Task: estimate the r²SCAN result for Ti2CSe [P63/mmc, No. 194].
Answer: net magnetic moment 0.00 μB/atom

Task: estimate the r²SCAN result for Ni3Se8 [R-3, No. 148].
Answer: shear modulus 41 GPa and Young's modulus 100 GPa